Simulation summary

1. NiAg₂GeSe₄ (I4̄, no. 82), no spin: BLYP (remark: doubtful: it includes the strain energy of another functional's geometry) energy relative to the ferromagnetic start 16.52 meV per Ni atom
2. Sn₂NiMgO₆ (R3, no. 146), no spin: PBEsol+U energy relative to the ferromagnetic start 2494 meV per Ni atom
3. Ag₅Ni₃ (Cmmm, no. 65), no spin: MS-PBEl (remark: doubtful: it includes the strain energy of another functional's geometry) energy relative to the ferromagnetic start 23.91 meV per Ni atom
4. Ni₄Pd₃ (Imm2, no. 44), no spin: HISS (remark: doubtful: it includes the strain energy of another functional's geometry) energy relative to the ferromagnetic start 849.6 meV per Ni atom
5. PbNiK₂O₄ (P2/m, no. 10), no spin: WC (remark: doubtful: it includes the strain energy of another functional's geometry) energy relative to the ferromagnetic start 634.3 meV per Ni atom
6. CdNi₃ (I4/mmm, no. 139), no spin: DFT-r2SCAN (remark: doubtful: it includes the strain energy of another functional's geometry) energy relative to the ferromagnetic start 39.99 meV per Ni atom
7. PdPtNi6 (P-6m2), spins alternating (0001) planes: DFT-r2SCAN (remark: doubtful: it includes the strain energy of another functional's geometry) energy relative to the ferromagnetic start 87.68 meV per Ni atom
8. NiPd₂Sc (P4/mmm, no. 123), no spin: BEEF-vdW (remark: doubtful: it includes the strain energy of another functional's geometry) energy relative to the ferromagnetic start 1.68 meV per Ni atom
9. MgNi2O5 (Cmcm), spins alternating (110) planes: GAM (remark: doubtful: it includes the strain energy of another functional's geometry) energy relative to the ferromagnetic start -11.73 meV per Ni atom
10. Au₂NiPd₃ (P4/mmm, no. 123), no spin: WC (remark: doubtful: it includes the strain energy of another functional's geometry) energy relative to the ferromagnetic start 107.2 meV per Ni atom
11. PdNi₅ (P4/mmm, no. 123), no spin: DFT-HSE06 (remark: doubtful: it includes the strain energy of another functional's geometry) energy relative to the ferromagnetic start 401.9 meV per Ni atom
12. NiLiRb₂F₆ (Fm3̄m, no. 225), spins alternating (001) planes: AM05 (remark: doubtful: it includes the strain energy of another functional's geometry) energy relative to the ferromagnetic start 9.95 meV per Ni atom
13. NiSn₂F₆ (P3̄, no. 147), no spin: BEEF-vdW (remark: doubtful: it includes the strain energy of another functional's geometry) energy relative to the ferromagnetic start 1277 meV per Ni atom
14. Au3Ni5 (I-4m2), no spin: vdW-DF-C09 (remark: doubtful: it includes the strain energy of another functional's geometry) energy relative to the ferromagnetic start 23.19 meV per Ni atom
15. Al₃Ni₅ (P3m1, no. 156), no spin: DFT-HSE06 (remark: doubtful: it includes the strain energy of another functional's geometry) energy relative to the ferromagnetic start 213.1 meV per Ni atom
16. NiPt₂Mg (P4/mmm, no. 123), spins alternating (100) planes: DFT (LDA) (remark: doubtful: it includes the strain energy of another functional's geometry) energy relative to the ferromagnetic start 0.05 meV per Ni atom
17. NiSr₂O₂Br₂ (I4/mmm, no. 139), no spin: DFT (LDA) (remark: doubtful: it includes the strain energy of another functional's geometry) energy relative to the ferromagnetic start 27.56 meV per Ni atom